According to r2SCAN, Ta3WMn4 [Pmmm] has a colour CIELAB (L*) of 82, a colour CIELAB (a*) of -2, a colour CIELAB (b*) of 1 and a colour CIELAB (C*) of 2. According to r2SCAN, Sc6CS2 [No. 14] has an elastic constant (C11) of 139 GPa, an elastic constant (C12) of 50.7 GPa, an elastic constant (C13) of 36.5 GPa, an elastic constant (C22) of 164 GPa, an elastic constant (C23) of 60.2 GPa and an elastic constant (C33) of 149 GPa. According to r²SCAN+rVV10, K2ZnCl4 [Pnma] has an energy above hull of 8 meV/atom, a cohesive energy of 3.21 eV/atom and a density of 2.47 g/cm³. At the r2SCAN level, Mg2ZnAl [No. 8] shows a unscreened plasma energy of free electrons of 8.39 eV, a least unscreened plasma energy over polarisations of 7.58 eV, a lowest plasmon of 12.60 eV, a plasmonic quality −ε1/ε2 at 633 nm of 1.9, a sunlight absorbed by an opaque piece of 13 % and a daylight through a 10 nm film of 15 %. According to r2SCAN, La3PdPt2 [No. 167] has an electrons per atom (filled shells, Pt 5d) of 8.9 and a band centre from the Fermi level (filled shells, Pt 5d) of -3.75 eV. At the r2SCAN level, BaSc(PO4)2 [P-3m1] shows a volume of 14.9 Å³ per atom. According to r²SCAN+U, Ba2LaFe2O7 [No. 139] has a unscreened plasma energy of free electrons of 1.98 eV, a least unscreened plasma energy over polarisations of 0.18 eV, a lowest plasmon of 1.19 eV, an interband onset of 0.40 eV, a width of clear window above plasmon of 0.90 eV and a sunlight absorbed by an opaque piece of 77 %. At the r²SCAN+rVV10 level, Ba2CdP2 [No. 36] shows an energy above hull of 0.0 meV/atom, a cohesive energy of 3.66 eV/atom and a density of 4.93 g/cm³. According to r2SCAN, CaGdON [No. 123] has a hole mass (in the ab plane) of 0.15 m_e and a hole mass (along c) of 3.2 m_e. At the r2SCAN level, the Mössbauer hyperfine parameters of 119Sn in CaMgSn6 [No. 123] shows a mean isomer shift against CaSnO3 or SnO2 of 2.68 mm/s. According to r²SCAN+rVV10, Ga2PaBr6 [R-3] has a mean Bader basin volume (Ga) of 27.0 Å³, a mean Bader basin volume (Pa) of 20.5 Å³ and a mean Bader basin volume (Br) of 38.8 Å³. At the r2SCAN level, Zr6CN [No. 163] shows an interband ε2 (0.5 eV) of 59, an interband ε2 (0.75 eV) of 45, an interband ε2 (1 eV) of 30, an interband ε2 (1.25 eV) of 25, an interband ε2 (1.5 eV) of 21 and an interband ε2 (2 eV) of 21. At the r2SCAN level, Ca2NiAl3 [No. 194] shows an elastic constant (C11) of 131 GPa, an elastic constant (C12) of 28.3 GPa, an elastic constant (C13) of 42.2 GPa, an elastic constant (C33) of 136 GPa and an elastic constant (C44) of 45.0 GPa. At the r²SCAN+rVV10 level, BaMgHgCl6 [P312] shows a nearest neighbours (Mg–Cl) of 2.51 Å, a nearest neighbours (Hg–Cl) of 2.67 Å and a nearest neighbours (Ba–Cl) of 3.07 Å. According to r2SCAN, Ni8PdS8 [No. 225] has an interband ε2 (0.5 eV) of 82, an interband ε2 (0.75 eV) of 24, an interband ε2 (1 eV) of 10, an interband ε2 (1.25 eV) of 11, an interband ε2 (1.5 eV) of 14 and an interband ε2 (2 eV) of 15. According to HSE06, CuTa2S6 [C2/m] has a sizes of the largest moments within atomic spheres (Cu) of 0.35 μB. At the r2SCAN level, ZnP2S6 [No. 15] shows a distance to the next valence band of 0.17 eV. According to r2SCAN, Cu2AsO4 [No. 2] has a net magnetic moment of 0.00 μB per atom. At the r2SCAN level, Ti5Mo4In [P4/mmm] shows a permittivity at 633 nm (ε1) of -0.77 and a permittivity at 633 nm (ε2) of 19. At the r2SCAN level, SrIrGe [No. 187] shows a daylight through a 10 nm film of 35 %, a width of hyperbolic range of 0.30 eV and a mean interband ε2 from 800 to 2500 nm of 8.2. At the r2SCAN level, Tl2PtS2 [No. 55] shows an energy above hull of 29 meV/atom, a cohesive energy of 3.62 eV/atom, a density of 9.12 g/cm³ and a formation energy with spin-orbit coupling of -0.407 eV/atom. According to r²SCAN+U, Na2GaCrF8 [No. 65] has an electrons per atom (filled shells, Ga 4s) of 0.4, a band centre from the valence band top (filled shells, Ga 4s) of -6.87 eV, an electrons per atom (filled shells, Ga 4p) of 0.5, a band centre from the valence band top (filled shells, Ga 4p) of -5.00 eV, an electrons per atom (filled shells, Cr 3d) of 3.8 and a band centre from the valence band top (filled shells, Cr 3d) of -2.10 eV. At the r2SCAN level, Li2GeWO6 [R3] shows a hole mass (in the ab plane) of 2.7 m_e and a hole mass (along c) of 7.9 m_e. At the r2SCAN level, Ba3Pt4Zn7 [No. 12] shows a unscreened plasma energy of free electrons of 3.22 eV, a least unscreened plasma energy over polarisations of 2.11 eV, a lowest plasmon of 10.42 eV, a plasmonic quality −ε1/ε2 at 633 nm of 0.22, a sunlight absorbed by an opaque piece of 42 % and a daylight through a 10 nm film of 32 %. According to r2SCAN, BaSr2Zn2 [No. 127] has a mean Bader basin volume (Ba) of 44.4 Å³, a mean Bader basin volume (Sr) of 26.6 Å³ and a mean Bader basin volume (Zn) of 42.5 Å³. At the HSE06 level, Ca2PdSi [No. 160] shows a theoretical band gap of 0.00 eV. At the r²SCAN+U level, cubic CaMn7O12 shows a field gradient Vzz (Ca) of 0.00 ×10²¹ V/m², a field gradient Vzz (O) of -7.85 ×10²¹ V/m², a field gradient's asymmetry (O) of 0.59, a quadrupole coupling size (O) of 4.86 MHz and a highest NQR line (O) of 1.38 MHz. According to r2SCAN, Co2NiPd8 [C2/m] has a site moments (Co) of 2.31 μB and a site moments (Ni) of 1.16 μB. According to r2SCAN, Sc2Ru3Ir [P63/mmc] has an interband ε2 (3 eV) of 19 and an interband ε2 (5 eV) of 8.5. According to HSE06, Ba2ZnBiP [No. 11] has a theoretical band gap of 0.82 eV. According to r2SCAN, MgMnNiRh [F-43m] has a mean Bader charge (Mg) of 1.59 e, a mean Bader charge (Mn) of 0.58 e, a mean Bader charge (Ni) of -0.71 e and a mean Bader charge (Rh) of -1.46 e. At the r2SCAN level, SrCa4P8 [No. 12] shows a mean Bader basin volume (Sr) of 18.6 Å³, a mean Bader basin volume (Ca) of 14.2 Å³ and a mean Bader basin volume (P) of 28.2 Å³.